gaseous Te(NH2)(OtBu), name: amido(tert-butoxo)tellurium by ωB97M-V//ωB97X-D3(BJ) (remark: not checked against measurements; spin-contaminated) → anion vertical detachment energy 2.29 eV
gaseous BMe3(SMe2), name: (dimethyl sulfide)trimethylboron by r²SCAN-D4//ωB97X-D3(BJ) (remark: not checked against measurements; the ion is at best metastable) → anion vertical detachment energy (the anion is in loosely held pieces) 2.80 eV
gaseous MnEt(CO)5, name: pentacarbonyl(ethyl)manganese by ωB97M-V//ωB97X-D3(BJ) (remark: not checked against measurements; far from the other functionals) → anion vertical detachment energy 1.69 eV
gaseous Cu(MeCp)2, name: bis(methylcyclopentadienyl)copper by ωB97M-V//ωB97X-D3(BJ) (remark: not checked against measurements; the double hybrid and the other functionals disagree) → anion vertical detachment energy 2.77 eV
gaseous CuCl(NMe3), name: chloro(trimethylamine)copper by CCSD(T)//ωB97X-D3(BJ) (remark: not checked against measurements; the ion is at best metastable) → anion vertical detachment energy (the anion is in loosely held pieces) 1.62 eV
gaseous Cr(CO)4(NCMe), name: (acetonitrile)tetracarbonylchromium by PBE0-D3(BJ)//ωB97X-D3(BJ) (remark: not checked against measurements) → anion vertical detachment energy (the anion is rearranged) 2.02 eV
gaseous SiPhF3, name: trifluoro(phenyl)silane by CCSD(T)//ωB97X-D3(BJ) (remark: not checked against measurements; the ion is at best metastable) → anion vertical detachment energy 0.19 eV